First-principles data

1. Si9C (Imm2), (100) surface, 7.3 Å film: Tersoff (force field) E_surf 1.25 J m⁻²
2. matlockite (PbFCl) (P4/nmm), (100) surface, 8.1 Å film: PET-MAD-S 1.6 (machine-learned potential) E_surf 0.33 J m⁻²
3. delafossite CoPdO2, (11-20) surface, 8.4 Å film: DFT (PBE) (remark: doubtful: it includes the strain energy of another functional's geometry) E_surf 1.52 J m⁻²
4. TiWN2 (P-3m1, #164), (10-10) surface, 9.8 Å film: DFT (PBEsol) E_surf 1.58 J m⁻²